DFT results

r2SCAN with HSE06's shift run on a-Si-N-H (37 at.% N and 7 at.% H, balance Si, ρ = 2.312 g/cm³) (remark: a learned potential made the glass; this method failed a lab check: refractive index) finished: n (λ = 633 nm) = 2.780
r2SCAN with HSE06's shift run on a-Ga0.78In0.1Sn0.07Zn0.05O1.51 (remark: a learned potential made the glass) finished: n (λ = 633 nm) = 1.933
r2SCAN with HSE06's shift run on a-In0.74Ga0.14Al0.06Ge0.06O1.53 (remark: a learned potential made the glass) finished: n (λ = 633 nm) = 2.050
r2SCAN with HSE06's shift run on amorphous In58Ga24Mg18 oxide (remark: a learned potential made the glass) finished: n (λ = 633 nm) = 2.024
r2SCAN with HSE06's shift run on a-Si–C (95 at.% Si and 5 at.% C, ρ = 2.349 g/cm³) (remark: a learned potential made the glass; this method failed a lab check: refractive index) finished: n (λ = 633 nm) = 4.230
r2SCAN with HSE06's shift run on a-Si0.5La0.34B0.16O1.75 (remark: a learned potential made the glass) finished: n (λ = 633 nm) = 1.716
r2SCAN with HSE06's shift run on amorphous silicon-nitrogen (50 at.% Si and 50 at.% N, ρ = 3.029 g/cm³) (remark: a learned potential made the glass; this method failed a lab check: refractive index) finished: n (λ = 633 nm) = 2.582
r2SCAN with HSE06's shift run on a-B-H-Si-N (15 at.% H, 14 at.% Si and 7 at.% N, balance B, ρ = 2.358 g/cm³) (remark: a learned potential made the glass; this method failed a lab check: refractive index) finished: n (λ = 633 nm) = 3.443
r2SCAN with HSE06's shift run on amorphous Sn50Zn30Zr20 oxide (remark: a learned potential made the glass) finished: n (λ = 633 nm) = 2.080
r2SCAN with HSE06's shift run on amorphous In62Zn38 oxide (remark: a learned potential made the glass) finished: n (λ = 633 nm) = 2.139
r2SCAN with HSE06's shift run on a-Si-H (9 at.% H, balance Si, ρ = 2.226 g/cm³) (remark: a learned potential made the glass; this method failed a lab check: refractive index) finished: n (λ = 633 nm) = 4.138
r2SCAN with HSE06's shift run on a-ITZO (Zn:In:Sn = 50:40:10) (remark: a learned potential made the glass) finished: n (λ = 633 nm) = 2.128
r2SCAN with HSE06's shift run on a-Sn0.76Zn0.24O1.76 (remark: a learned potential made the glass) finished: n (λ = 633 nm) = 2.078
r2SCAN with HSE06's shift run on a-Ga0.5Mg0.3In0.2O1.35 (remark: a learned potential made the glass) finished: n (λ = 633 nm) = 1.884
r2SCAN with HSE06's shift run on a-In0.55Zn0.24Zr0.21O1.485 (remark: a learned potential made the glass) finished: n (λ = 633 nm) = 2.101
r2SCAN with HSE06's shift run on a-In0.83Mg0.12Sn0.05O1.465 (remark: a learned potential made the glass) finished: n (λ = 633 nm) = 2.112
r2SCAN with HSE06's shift run on a-Zn0.58Sn0.26In0.16O1.34 (remark: a learned potential made the glass) finished: n (λ = 633 nm) = 2.088
r2SCAN with HSE06's shift run on a-Sn0.46Zn0.42In0.12O1.52 (remark: a learned potential made the glass) finished: n (λ = 633 nm) = 2.078
r2SCAN with HSE06's shift run on a-Si-H-N (36 at.% H and 17 at.% N, balance Si, ρ = 2.160 g/cm³) (remark: a learned potential made the glass; this method failed a lab check: refractive index) finished: n (λ = 633 nm) = 2.861
r2SCAN with HSE06's shift run on a-Si-H (22 at.% H, balance Si, ρ = 2.163 g/cm³) (remark: a learned potential made the glass; this method failed a lab check: refractive index) finished: n (λ = 633 nm) = 3.789
r2SCAN with HSE06's shift run on a-In0.65Al0.35O1.5 (remark: a learned potential made the glass) finished: n (λ = 633 nm) = 1.974
r2SCAN with HSE06's shift run on a-In0.56Mg0.21Sn0.16Zn0.07O1.44 (remark: a learned potential made the glass) finished: n (λ = 633 nm) = 2.062
r2SCAN with HSE06's shift run on a-In0.61Zn0.39O1.31 (remark: a learned potential made the glass) finished: n (λ = 633 nm) = 2.176